pristine Mo(100) after an uptake of 10.1 N atoms nm⁻², recoil ejection of Mo from the surface, Mo given 7.634 eV along the outward surface normal, 9 Mo-Mo and 4 Mo-N bonds to the rest of the surface, Δz = 0.25 Å below the highest atom, 0.79 nm² cell, 0 K, single run; r2SCAN molecular dynamics; Mo rise (t = 14.73 fs): 0.56 angstrom; Mo rise (t = 27.81 fs): 1.00 angstrom; Mo rise (t = 47.46 fs): 1.56 angstrom; Mo rise (t = 69.92 fs): 2.05 angstrom; Mo rise (t = 97.99 fs): 2.53 angstrom; Mo rise (t = 131.67 fs): 3.00 angstrom